formula  space group  case  functional  remark  result
cubic cobalt disilicide  Fm-3m, No. 225  Hf on Si's site near Si on Co's site  DFT (r2SCAN)  -  relaxation volume in a 192-site supercell 19.6 Å^3; distance from the point-defect atom to the closest cobalt atom 2.38 angstrom; Q_Bader(Hf), defect atom 1.54 e
decomposition of CH3CH2OH* into CH3CH2O* and H* over Rh(111) with MeCp preadsorbed at 1.9 × 10¹⁴ cm⁻²  -  surface cell area 1.57 nm²  RPBE//rev-vdW-DF2  not checked against measurements  surface reaction energy ΔE, each adsorbate in its own cell 0.23 eV